Computed values

HfIn14Sb15 (101) in I-4 was studied in PET-MAD, on structures that it relaxed and DFT didn't (remark: on the second side of (101), C next to Hf, H to Hf and Sb), where its barrier to splitting gaseous CH4 by a learned potential, which relaxed the structures equals 1.55 eV, its barrier to splitting adsorbed CH4 by a learned potential, which relaxed the structures equals 1.67 eV and its transition-state energy for splitting CH4 by a learned potential, which relaxed the structures equals 1.55 eV.
The (310) surface of Y2CrO6 in C2/c was studied in PET-MAD, on structures that it relaxed and DFT didn't (remark: on (310), C next to Y, H to O), where its barrier to splitting gaseous CH4 by a learned potential, which relaxed the structures equals 1.00 eV, its barrier to splitting adsorbed CH4 by a learned potential, which relaxed the structures equals 1.31 eV, its transition-state energy for splitting CH4 by a learned potential, which relaxed the structures equals 1.00 eV and its energy of CH4's fragments side by side by a learned potential, which relaxed the structures equals 0.97 eV.
Within PET-MAD, on structures that it relaxed and DFT didn't, La7Sc (401) in Cmmm (remark: on (401), next to La) is found to have a barrier to splitting gaseous CH4 by a learned potential, which relaxed the structures of 0.79 eV and a transition-state energy for splitting CH4 by a learned potential, which relaxed the structures of 0.79 eV.
La23Zr (0001) in P63/mcm was studied in PET-MAD, on structures that it relaxed and DFT didn't (remark: on the La11Zr side of (0001), next to La and Zr), where its barrier to splitting gaseous CH4 by a learned potential, which relaxed the structures equals 0.64 eV, its transition-state energy for splitting CH4 by a learned potential, which relaxed the structures equals 0.64 eV and its energy of CH4's fragments side by side by a learned potential, which relaxed the structures equals -0.92 eV.
Within PET-MAD, on structures that it relaxed and DFT didn't, Ti5TaW3 (10-10) in P31m (remark: on (10−10), next to Ti) is found to have a barrier to splitting gaseous CH4 by a learned potential, which relaxed the structures of 0.17 eV, a transition-state energy for splitting CH4 by a learned potential, which relaxed the structures of 0.17 eV and an energy of CH4's fragments side by side by a learned potential, which relaxed the structures of -1.48 eV.